Calculated properties

zinc silicate (No. 121) | DFT (LDA) | enthalpy of formation: -2.28 eV per atom [experiment: Zn2SiO4 (R-3): formation enthalpy -1636.7 kJ/mol (298 K)]